DFT results

PET-OMAD-S (machine-learned potential) predicts that Pb3SnTe4 (P4/mmm) (-1.2% (001) biaxial strain) has a V/N of 32.1 Å³ per atom.
LAK gives ScPb2TaO6 (Amm2) a V/N of 14.3 Å³ per atom.